| Crystal | Space group | Case | Method | Result |
|---|---|---|---|---|
| Hf2Nb2In | I4/mmm | - | r²SCAN+SOC | average DOS within approximately ±0.4 eV of the Fermi level 0.846 states/eV per atom |
| Hf4Ru3Ir | I4/mmm | - | r²SCAN+rVV10 | atomic volume 16.8 A^3/atom |
| half-Heusler MnRhSb | - | - | DFT-PBEsol | average DOS within approximately ±0.4 eV of the Fermi level 0.619 states/eV per atom; electron spin polarization in an energy window around EF 20.41 %; max. atomic spin moment ms 3.382 μ_B; magneto-crystalline anisotropy energy per atom (positive values indicate an easy axis) 0.000 meV per atom; magnetocrystalline anisotropy energy density (positive for an easy axis) 0.000 MJ/m³; mL (most magnetic element) 0.030 μ_B |
| Ti2TaSb | P42/mmc | neutral vacancy on the Sb sublattice, vs. pure elements, 32 atoms/cell | PET-MAD-S 1.6 (machine-learned potential) | ΔEf 4.74 eV |